Computed values

orthorhombic Mg2S3Zn (Cmc21) by HSE06 => calculated electronic band gap 4.2 eV
SrHfO3(001)/Pb(111) interface by r2SCAN+rVV10 (remark: this method failed a lab check: a work of adhesion's change between two substrates) => interface separation energy 0.590 J m⁻², work of adhesion (lesser of the work of separation and twice the metal surface energy) 0.592 J m⁻², contact angle 74.3 deg
hexagonal CdS(10-10) grown on tetragonal Ba2ZnN2(101) by r2SCAN+rVV10 with HSE06 band edges => valence band discontinuity ΔEv (positive if higher in CdS) -0.921 eV, conduction band discontinuity ΔEc (positive if higher in CdS) 0.0868 eV
hexagonal LaBr3(10-10) grown on fluorite CaF2(111) by r2SCAN+rVV10 with HSE06 band edges => valence band discontinuity ΔEv (positive if higher in LaBr3) 1.91 eV, conduction band discontinuity ΔEc (positive if higher in LaBr3) -3.18 eV
tetragonal NTa2Zr (P4/nmm) by the RPA on formation and cohesion (on r2SCAN's orbitals) (remark: from hcp Zr) => formation energy E_f at the RPA level -0.89 eV per atom
rhombohedral GeTe(11-20) grown on rhombohedral CuGaO2(01-12) by r2SCAN+rVV10 with HSE06 band edges => valence band discontinuity ΔEv (positive if higher in GeTe) 1.39 eV, conduction band discontinuity ΔEc (positive if higher in GeTe) -0.340 eV
orthorhombic NiSi(001)/cubic ScS(100) interface by r2SCAN+rVV10 => work of separation per unit area 1.62 J m⁻², minimum atom–atom distance between film and substrate 2.37 Å, work function difference (NiSi minus ScS) 1.73 eV
Pnma Sb2S3(101) on Fd-3m Si(100), fit 4 by r2SCAN+rVV10 => minimum atom–atom distance between film and substrate 2.11 Å, interfacial dipole energy 0.164 eV
ErSi/AlGaSb2(110) contact by r2SCAN with HSE06 band edges (remark: this method failed a lab check: a barrier's change between two contacts on one III–V crystal; this method failed a lab check: a barrier's change between two nitrides or other such compounds on Si or Ge; 4f levels left out) => Schottky barrier Φn 0.206 eV, Schottky barrier Φp 0.642 eV
tetragonal MoSi2(101)/hexagonal MnSb(10-11) interface by r2SCAN+rVV10 => work of separation per unit area 2.14 J m⁻², minimum atom–atom distance between film and substrate 2.42 Å, work function difference (MoSi2 minus MnSb) 1.59 eV
cubic Ba2O6PaY (Fm-3m) by r2SCAN => bulk elastic modulus 128 GPa
Ge/In0.375Al0.25Ga0.375As0.5625P0.4375 interface, strained to In0.25Al0.75As (110) by HSE06 + spin-orbit coupling (remark: this method failed a lab check: barrier for electrons) => conduction band discontinuity ΔEc (positive if higher in In0.375Al0.25Ga0.375As0.5625P0.4375) 0.329 eV
hexagonal ZnO(11-20)/fluorite CaF2(110) interface, fit 3 by r2SCAN+rVV10 => work of separation per unit area 0.693 J m⁻², minimum atom–atom distance between film and substrate 1.98 Å, interfacial dipole energy 1.11 eV
cubic YSe(100)/orthorhombic IrGe(001) interface, fit 2 by r2SCAN+rVV10 => work of separation per unit area 2.10 J m⁻², minimum atom–atom distance between film and substrate 2.83 Å, work function difference (YSe minus IrGe) -2.01 eV
tetragonal InGaSb2(100) [zincblende (110)] grown on monoclinic MgWO4(010) by r2SCAN+rVV10 with HSE06 band edges => valence band discontinuity ΔEv (positive if higher in InGaSb2) 3.19 eV
Y3Si5 on BeTe(110) by r2SCAN => specific interface energy γi -0.242 J m⁻²